DFT results

hydroxylated anatase TiO2(001), with 4.7 terminal OH per nm², surface Ti atom (bonded to 5 O, and to O of the adsorbate; 1.5 Å below the adsorbate-free surface's top heavy atom) beside adsorbed atomic O, coverage 0.78 per nm²
functional: PBEsol ΔSCF on r2SCAN+rVV10 geometries
remark: the real surface's full reconstruction is left out; its calibration, in a metal, may not carry over; a bond of the surface opens; less sure for a transition metal in a compound
Ti 2p3/2 core-level binding energy (CLBE, from the surface's pre-adsorption vacuum level, aligned to one measured peak): 462.73 eV

clean (001) face of TiSi2 in the C54 structure, Ti atom (in C6H18N3Ti; bonded to 3 N and H, and to 2 Si of the surface) of reacted TiCp(NMe2)3 (split into C6H18N3Ti (on Si and Ti) and C5H5 (on Ti)), surface coverage 0.64 nm⁻²
functional: RPBE ΔSCF on r2SCAN+rVV10 geometries
remark: its lab check passed, but had no case like this; the thin slab distorts; the surface is metastable, as it has a lower form; its calibration, in a metal, may not carry over; other products may be lower; less sure for a transition metal in a compound
Ti 2p3/2 core-level binding energy (CLBE, Fermi-level reference, aligned to one measured peak): 454.46 eV